Simulation summary

platinum chromium tin oxide PtCrSnO6 [P42nm] | r2SCAN shifted to the HSE06 gap | calculated energy difference ΔE (absorption onset minus band gap): 0.06 eV | photon energy at which the direct absorption coefficient reaches 10 μm⁻¹: 1.65 eV | α_direct at λ = 589 nm: 44 per μm | ideal solar cell efficiency for a 0.5 μm thick absorber with direct absorption only: 28.8 %
CaCu5-type NdPt5 | DFT (r2SCAN) | shear modulus μ: 79.1 GPa | elastic modulus: 210 GPa | Poisson's ratio ν: 0.33 | density: 16.8 g/cc | bulk modulus −V(∂P/∂V): 200 GPa | universal anisotropy: 0.11
yttrium gallium germanide Y3Ga2Ge3 [I4cm] | DFT (r2SCAN) | atomic volume: 21.1 Å^3/atom
calcium gallium germanide Ca3Ga4Ge2 [C2/m] | DFT (r2SCAN) | color coordinate L*: 74 | CIE a*: -2 | CIELAB b*: 0.00 | C* value in CIELAB color space: 2
titanium selenide Ti2Se3 [Cc] | DFT (r2SCAN) | average Bader volume of Ti: 10.1 Å3 | average Bader volume of Se: 27.1 Å3
copper scandium oxide Cu3ScO6 [Cmmm] | r2SCAN shifted to the HSE06 gap | RI (long-wavelength limit): 3.14 | electronic contribution to the dielectric constant: 9.83 | index of refraction n for 589 nm light: 4.03 | birefringence Δn at long wavelengths: 0.247 | optical anisotropy Δn (589 nm): 0.290 | photon energy at which the direct absorption coefficient reaches 1 μm⁻¹: 1.84 eV
Pd-Au compound Pd3Au13 [Amm2] | DFT (r2SCAN) | free-carrier plasma frequency: 6.71 eV | root-mean-square Fermi velocity: 9.96 ×10⁵ m/s | bulk resistivity × electron mean free path: 11.5 ×10⁻¹⁶ Ω m² | minimum plasma energy ħω_p: 6.47 eV | Drude plasma energy (maximum over directions): 6.98 eV | ρλ product along the best axis: 10.9 ×10⁻¹⁶ Ω m²
Mg2SbN [R-3m] | DFT (r2SCAN) | interband ε2 at 0.5 eV: 0.23 | interband ε2 at 0.75 eV: 1.7 | interband ε2 at 1 eV: 3.6 | interband ε2 at 1.25 eV: 2.8 | interband ε2 at 1.5 eV: 2.0 | interband ε2 at 2 eV: 9.5
strontium bismuth oxide SrBiO3 [R3] | DFT (r2SCAN) | average Bader volume of Sr: 17.5 Å3 | average Bader volume of Bi: 16.4 Å3 | average Bader volume of O: 16.1 Å3
RbRuAsO6 [P312] | DFT (r2SCAN) | average Bader volume of Rb: 27.1 Å3 | average Bader volume of Ru: 9.9 Å3 | average Bader volume of As: 6.5 Å3 | average Bader volume of O: 15.0 Å3
Ba3Ge4Si2 [C2/m] | DFT (r2SCAN) | interband ε2 at 0.5 eV: 13 | interband ε2 at 0.75 eV: 9.7 | interband ε2 at 1 eV: 11 | interband ε2 at 1.25 eV: 9.3 | interband ε2 at 1.5 eV: 9.1 | interband ε2 at 2 eV: 11
Co-Ir compound CoIr [P2/m] | DFT (r2SCAN) | E_f: 0.05 eV atom⁻¹
MoSi2-type Au2Al | DFT (r2SCAN) | reflectance (λ = 450 nm): 59 % | reflectance (λ = 550 nm): 59 % | reflectance (λ = 633 nm): 66 % | reflectance (λ = 650 nm): 67 %
barium copper bismuth antimonide BaCu2BiSb [P4/nmm], 121Sb Mössbauer spectrum | r2SCAN+rVV10 | Sb IS vs. InSb: 1.55 mm/s | nuclear quadrupole coupling constant of antimony: -0.70 mm/s | main component Vzz of the EFG tensor at Sb: 1.60 ×10²¹ V/m² | ηQ(Sb): 0.00
iron cobalt germanide Fe3Co4Ge2 [P-3m1] | DFT (r2SCAN) | magnetic polarization J: 1.62 T | P(EF): -41 %
potassium lithium zirconium oxide KLi6ZrO6 [R-3m] | DFT (r2SCAN) | average Bader charge of K: 0.81 e | average Bader charge of Li: 0.88 e | average Bader charge of Zr: 2.61 e | average Bader charge of O: -1.45 e
lithium lutetium tungsten oxide LiLuW2O8 [P2/c] | DFT (r2SCAN) | shear modulus μ: 46.4 GPa | elastic modulus: 121 GPa | Poisson's ratio ν: 0.31 | density: 7.89 g/cc | bulk modulus −V(∂P/∂V): 101 GPa | universal anisotropy: 1.1
Cr-Ga-Al compound CrGa2Al8 [C2/m] | DFT (r2SCAN) | magnetic moment per atom: 0.00 μB/atom
rubidium zirconium phosphide Rb7ZrP4 [Pmn21] | r2SCAN+rVV10 | atomic volume: 34.4 Å^3/atom
Rb2UBr4Cl2 [C2/m] | r2SCAN+U | effective DOS Nv (T = 300 K): 1.3e+20 per cm³ | valence-band separation Ev1 − Ev2 within the VBM spin channel: 0.07 eV | energy separation between the spin-up and spin-down valence-band maxima: 0.95 eV
Rb2UBrCl6 [P1] | r2SCAN+U shifted to the HSE06 gap | calculated energy difference ΔE (absorption onset minus band gap): 0.03 eV | photon energy at which the direct absorption coefficient reaches 10 μm⁻¹: 1.77 eV | α_direct at λ = 589 nm: 3.8 per μm | ideal solar cell efficiency for a 0.5 μm thick absorber with direct absorption only: 23.6 %
Na2ScCl5 [Cmcm] | r2SCAN+rVV10 | nearest-neighbour Sc–Cl distance: 2.40 Å | nearest-neighbour Na–Cl distance: 2.68 Å
potassium cerium titanium sulfide K3Ce2TiS6 [C2/m] | r2SCAN+rVV10 | magnetic moment per atom: 0.00 μB/atom
sodium thallium scandium fluoride NaTl2Sc3F12 [R-3m] | DFT (r2SCAN) | calculated band-gap energy: 5.80 eV
Nb2Se [P4/nmm] | r2SCAN+rVV10 | occupation n_4d per Nb atom: 4.2 | barycentre of the filled part of the Nb 4d band referenced to the Fermi energy: -2.38 eV | occupation n_4p per Se atom: 4.3 | barycentre of the filled part of the Se 4p band referenced to the Fermi energy: -4.76 eV
In-Ga-Bi compound InGa4Bi [P6/mmm] | DFT (r2SCAN) | unscreened Drude plasma frequency ħω_p: 7.31 eV | lowest unscreened intraband plasma energy over electric-field directions: 6.48 eV | lowest plasmon energy: 13.29 eV | Q_LSP (−ε′/ε″) at 633 nm: 0.67 | fraction of incident sunlight absorbed by an opaque specimen: 20 % | light transmittance τv of a 10 nm layer: 11 %
cobalt sulfide Co3S8 [R-3] | DFT (r2SCAN) | free-carrier plasma frequency: 1.37 eV | root-mean-square Fermi velocity: 2.50 ×10⁵ m/s | bulk resistivity × electron mean free path: 70.8 ×10⁻¹⁶ Ω m² | minimum plasma energy ħω_p: 1.11 eV | Drude plasma energy (maximum over directions): 1.49 eV | ρλ product along the best axis: 61.4 ×10⁻¹⁶ Ω m²
KNaFe2Br8 [P-3] | r2SCAN+U+rVV10 | Néel transition temperature: 2.5 K | mean-field ordering temperature: 11 K | paramagnetic Curie temperature θp: -33 K
Mg-Mn-Cu-Ga compound MgMnCu4Ga2 [P4/mmm] | DFT (r2SCAN) | volume-normalised absorption cross-section of a small spherical particle in water over 400–700 nm: 15 μm²/μm³ | volume-normalised absorption cross-section of a small spherical particle in water over 700–1350 nm: 6.3 μm²/μm³
mercury cadmium zinc telluride Hg2Cd2ZnTe5 [I-4m2] | r2SCAN+rVV10 | compression modulus: 45 GPa
Rb3V(PO4)2 [P-3m1] | r2SCAN+U | distance to the convex hull: 0.0 meV per atom | density: 4.03 g/cc
LaIrBN [P4/nmm] | DFT (r2SCAN) | color coordinate L*: 68 | CIE a*: -2 | CIELAB b*: 0.00 | C* value in CIELAB color space: 2